LaCuW2O8 (P-1, #2) by r²SCAN → K0 94 GPa
Ta2Si (Fddd) by r²SCAN → magnetic moment 0.00 μ_B/atom
Sr2Si5N8 (Pmn2_1, #31) by r²SCAN → ΔEf -1.39 eV per atom
AgCdGaTe3 (Cm, #8) by r²SCAN+rVV10 → density 5.88 g cm⁻³, energy relative to competing phases 22 meV/atom, energy of cohesion 2.86 eV per atom